Simulation summary

ordered Mg0.25Cd0.75S in P-4m2, No. 115, Se substituting for S (next to 2 Cd and 2 Mg), 1 in every 16 substituted by MACE-MPA-0 (machine-learned potential) → substitution energy 0.22 eV